Computed values

gold gallium aluminum antimonide (AuGa4AlSb6) (No. 156) by vdW-DF2 => formation energy per atom -0.16 eV per atom